CuC4NH3I (P-1), sheet, 1 layer; mBEEF; electron affinity χ 3.73 eV
orthorhombic NaCNS (Pnma), phosphorus substituting for sulfur (PS), 1/8 substitution; r²SCAN+D3(BJ); total magnetization of the cell 1 μ_B; highest spin magnetic moment among all atomic sites 0.196 μ_B
trigonal ZrTi₃C₂Se₂ (P3m1), neutral titanium vacancy (VTi) (site 2 of 3), pure-element reservoirs, 32-atom supercell; DFT-HSE06 (remark: doubtful: it includes the strain energy of another functional's geometry); E_f 4.42 eV
monoclinic strontium magnesium iodide SrMg₂I₆ (C2/m), sheet, 1L; r²SCAN+D3(BJ); ionization potential (IP) 6.81 eV
tetragonal Au₆AgIn₂ intermetallic (P4₂/mnm), (100) facet, film thickness 8.9 Å; DFT-HSE06 (remark: doubtful: it includes the strain energy of another functional's geometry); surface energy per unit area 0.93 J m-2
half-Heusler VRuSb (F-43m), (110) surface, 8.4 Å film; DFT-r2SCAN; ⟨dNN⟩ 2.421 Å; extent of the slab's atomic coordinates along the surface normal 6.944 Å; shortest interatomic contact 2.260 Å
lanthanum copper oxide La₃CuO₆, (110) film, thickness ≈ 10 Å, indices referred to the ordered cell, Se substituted for the outermost O; DFT-HSE06; calculated minimum direct band gap 1.258 eV
tetragonal palladium tin selenide Pd₅SnSe (P4/mmm), neutral tin antisite on the palladium site (SnPd) (11-fold site), pure-element reservoirs, 28-atom supercell; SG4 (remark: doubtful: it includes the strain energy of another functional's geometry); E_f 0.45 eV
Zr2Ni2Sn (P42/mnm); PBEsol+DMFT; largest lasting magnetic moment of any d shell in the paramagnetic regime 0.041 μ_B; maximum instantaneous local moment of a d shell 1.030 μ_B; quasiparticle mass renormalization 1.093
ZnBi2O6 (P-31m), (11-20) surface, 8.2 Å film; DFT-HSE06; calculated minimum direct band gap 2.287 eV [measured: bulk ZnBi2O6 (P42/mnm): optical gap = 1.53 eV (diffuse reflectance)]
tetragonal Hf₅NbIn₂ intermetallic (I4/mmm); PET-OMAD-S (machine-learned potential); lowest zone-center optical phonon frequency (negative if imaginary) 74.35 cm^-1
tetragonal HfRh₆Sn intermetallic (P4/mmm), bismuth substituting for tin (BiSn), 1/4 substitution; DFT-r2SCAN; average DOS within approximately ±0.4 eV of the Fermi level 0.787 states/eV per atom
orthorhombic Fe₅Co₆Al intermetallic (Immm), (001) facet, film thickness 11.9 Å; DFT-r2SCAN; calculated energy gap 0.00 eV
purple plague (AuAl₂) (Fm3̄m), magnesium substituting for aluminum (MgAl), doped with 12.5% magnesium; DFT-PBEsol (remark: doubtful); average DOS within approximately ±0.4 eV of the Fermi level 0.372 states/eV per atom
monoclinic Hg₃Zn₃SeTe₅ (Pm), gold substituting for mercury (AuHg) (site 3 of 3), 1/6 substitution; DFT-r2SCAN; unit-cell parameter a 6.263 Å; cell length b 4.387 Å; cell parameter along the c axis 13.24 Å; average distance from the impurity site to the 4 nearest atoms 2.717 Å; relative change in volume per atom -1.470 %
CuCrS2 (R3m), (11-20) surface, 3.5 Å film; SevenNet-l3i5 (machine-learned potential); surface energy per unit area 0.38 J m-2